trigonal SiAs4Te7 (P-3m1, no. 164)
functional: r²SCAN+rVV10
magnetic moment per atom: 0.00 μB/atom

trigonal BPF6 (P3, no. 143)
functional: r²SCAN+rVV10
ΔH_f: -2.75 eV/atom